{"compound": "AlB3P4", "space_group": "C2/m", "method": "rVV10", "first-shell ⟨d⟩ at the P site [Å]": 1.902}
{"compound": "BGaIn4P6", "space_group": "Cm", "method": "r2SCAN meta-GGA", "remark": "doubtful: the result may have an error that comes from the set-up or the analysis", "first-shell ⟨d⟩ at the P site [Å]": 2.415}